Calculated properties

| Compound | Space group | Case | Functional | G_VRH [GPa] | Aggregate Young's modulus Y (VRH) [GPa] | Elastic tensor component C11 [GPa] | Elastic tensor component C12 [GPa] | Elastic tensor component C13 [GPa] |
|---|---|---|---|---|---|---|---|---|
| ScGaN2 | R-3m | -1% biaxial strain in the (0001) plane | PBEsol | 114.9 | 296.5 | 457.5 | 151.7 | 111.2 |